Calculated properties

We ran r²SCAN+rVV10 on Ni2Te3 [#166] and found that its hyperbolic bandwidth is 0.00 eV and its average interband ε₂ between 800 and 2500 nm is 49.